CH3 adsorbed on Si-terminated NbSi2(10-12) precovered with 7.8 CH3O per nm², 1.53 nm² cell by r2SCAN+rVV10//rev-vdW-DF2 (remark: the same calculation in rev-vdW-DF2 missed its lab check on clean surfaces; the surface itself rearranges; the layer rearranges into a higher form than its reference, and a lower one may exist) -> adsorption energy (negative if bound) -1.61 eV, change in adsorption energy from the clean surface (positive if weaker) 0.91 eV